First-principles data

## ZrRuTe [F-43m]
SCAN+rVV10 results
conduction-band effective mass: 0.32 m₀